harmonic transition-state theory on rev-vdW-DF2 gives the reaction Mo((CH3)3CN)2(N(CH3)2)* → Mo((CH3)3CN)2* + N(CH3)2* on Mo(111) (remark: this method missed its lab check on barriers) a log10 of the forward rate constant in s⁻¹ (200 °C) of 12.4, a log10 of the forward rate constant in s⁻¹ (300 °C) of 12.6, a log10 of the forward rate constant in s⁻¹ (400 °C) of 12.7 and a log10 of the backward rate constant in s⁻¹ (300 °C, per site at unit coverages) of 4.1.
harmonic transition-state theory on RPBE//rev-vdW-DF2 gives the carbon-depositing step CH2C(C)CC* → CH2CCC* + C* on the (0001) face of ruthenium a log10 of the forward rate constant in s⁻¹ (200 °C) of 2.7, a log10 of the forward rate constant in s⁻¹ (300 °C) of 4.7, a log10 of the forward rate constant in s⁻¹ (400 °C) of 6.0 and a log10 of the backward rate constant in s⁻¹ (300 °C, per site at unit coverages) of 2.6.